Simulation summary

Within r2SCAN+rVV10, tetragonal (P42/nmc) ZrO2 with Ca on 6.25% of the cation sites and W on 6.25% of the cation sites (stress-free, one quasi-random Zr28Ca2W2O64 cell) is found to have a mean bond length around W of 1.868 Å.